{"formula": "Sc3Al5O12", "sg": "Ia-3d", "xc": "DFT (r2SCAN)", "ε(0)": 17.0}
{"formula": "NbO5Sb", "sg": "Cc, monoclinic", "xc": "DFT (r2SCAN)", "ε(0)": 15.7}
{"formula": "pyrochlore-type La2O7Zr2", "xc": "r²SCANh", "ε(0)": 28.7, "measured": "static permittivity = 25 (ceramic)"}
{"formula": "MgNiO7P2", "sg": "C2, monoclinic", "xc": "r²SCAN+U, with HSE06's ε∞", "ε(0)": 8.3}
{"formula": "monoclinic Bi4O12Ti3", "xc": "r²SCANh", "ε(0)": 89.8, "measured": "Bi4O12Ti3 (phase not stated): static permittivity = 112 (298 K, at 1 kHz)"}
{"formula": "Ga3N3OZn", "sg": "Pmn21, orthorhombic", "xc": "DFT (r2SCAN)", "ε(0)": 9.8}
{"formula": "BCaO4Y", "sg": "Pnma, orthorhombic", "xc": "DFT (r2SCAN)", "ε(0)": 10.1}
{"formula": "breyite (CaO3Si)", "xc": "DFT (r2SCAN)", "ε(0)": 8.6, "measured": "static permittivity = 6 (wollastonite)"}